Simulation summary

compound, case, theory, remark, result
antipolar Pbca Hf0.5Zr0.5O2 (011) slab in vacuum (8 cation layers), "indices defined for lattice constants 10.0, 5.2, 5.1 Å, hafnium and zirconium occupying alternate planes, double-sided adsorption with 3 H2O per side in a 73 Å² cell", r²SCAN+rVV10, not checked against measurements; sensitive to the arrangement of H, cation layer 1 effective coordination number (layers numbered from the higher-vacuum-level side) 5.7; cation layer 2 effective coordination number (layers numbered from the higher-vacuum-level side) 6.9; cation layer 3 effective coordination number (layers numbered from the higher-vacuum-level side) 6.8; cation layer 4 effective coordination number (layers numbered from the higher-vacuum-level side) 6.9; cation layer 5 effective coordination number (layers numbered from the higher-vacuum-level side) 6.9; cation layer 6 effective coordination number (layers numbered from the higher-vacuum-level side) 6.8
"c-CeO2(111) (fluorite, Fm-3m, free-standing slab, 5 cation layers)", "clean slab with optimized in-plane lattice vectors, areas as cleaved", r²SCAN+rVV10, not checked against measurements, "effective CN in cation plane 1, numbered from the surface inward and averaged over both faces 7.0; effective CN in cation plane 2, numbered from the surface inward and averaged over both faces 8.0; effective CN in cation plane 3, numbered from the surface inward and averaged over both faces 8.0"
"freestanding ZrO2 membrane with (110) faces and 6 cation layers, derived from the centrosymmetric Pbcn polymorph", "indices defined for lattice constants 5.0, 5.6, 5.2 Å, nothing adsorbed, not allowed to lower its symmetry", r²SCAN+rVV10, not checked against measurements; the Pbcn crystal isn't quite a minimum; keeps its phase only while its symmetry is held, "effective CN in cation plane 1, numbered from the surface inward and averaged over both faces 5.3; effective CN in cation plane 2, numbered from the surface inward and averaged over both faces 5.8; effective CN in cation plane 3, numbered from the surface inward and averaged over both faces 5.8"